DFT results

Task: estimate the r2SCAN result for an O atom (bonded to 1 In and 2 Ga; 2.72 Å from the defect) at an O vacancy holding two H (charge +2; as one H on metal and a hydroxyl; the missing O was bonded to 2 In, 1 Ga and 1 Zn; nearest metals Ga at 2.0 Å, In at 2.2 Å, Zn at 2.5 Å, In at 2.5 Å and Zn at 3.2 Å) in amorphous InGaZnO$_{4}$ (a-InGaZnO$_{4}$) (remark: such values missed their lab check; a learned potential made the glass).
Answer: quadrupole coupling C_Q of ¹⁷O 5.30 MHz and field-gradient asymmetry η 0.23